r2SCAN+rVV10 gives RuAg2O2F4(001) surface (space group C2/m) (terminated by O over Ag) a γ_surf of 0.39 J/m2.
r2SCAN+rVV10 gives As2SO6(001) surface (space group P21212) (terminated by 2 O over As2S) a γ_surf of 0.19 J/m2.
HSE06 gives P on Ge's site next to Si on Ge's site in diamond-cubic Ge (space group Fd-3m) (remark: shallow levels aren't counted) a charge state with the lowest formation energy at every EF in the gap of 1 e.
r2SCAN with HSE06 band edges predicts that Eu on Sn's site in Be2SnSiAs4 (space group I-4) (in the growth that favours it most) has an E_f(q = +1, EF = E_VBM) of 2.69 eV, an E_f(q = 0, EF = E_VBM) of 2.80 eV, an E_f(q = -1, EF = E_VBM) of 3.23 eV, an E_f(q = -2, EF = E_VBM) of 4.26 eV and an E_f(q = -3, EF = E_VBM) of 6.30 eV.